Calculated properties

We ran DD-RSH-CAM on Pd_Zn in zinc blende ZnSe and found that its d_min(Pd–Se), q = +1 is 2.47 angstrom, its Pd off-site displacement, q = +1 is 0.07 angstrom, its d_min(Pd–Se), q = 0 is 2.48 angstrom, its Pd off-site displacement, q = 0 is 0.23 angstrom, its d_min(Pd–Se), q = -1 is 2.49 angstrom and its Pd off-site displacement, q = -1 is 0.05 angstrom.